Computed values

Formula; Functional; Remark; Result
amorphous SiO₂/HfO₂ gate stack with UO_x dipole layer; DFT-r2SCAN; a learned potential made the glass; "threshold shift -0.264 V; added thickness 4.17 Å; energy per cation from its crystalline oxide 0.264 eV"
tetragonal Cu₂HgGeS₄(110)/rock-salt MgO(100) junction; r²SCAN+rVV10 with HSE06 band edges; -; "valence offset (film less substrate) 1.09 eV; conduction offset (film less substrate) -4.52 eV"